First-principles data

Compound & Space group & Theory & Theoretical band gap [eV] \\
\hline
KBa2NbO5 & I4/mcm & HSE06 & 3.4 \\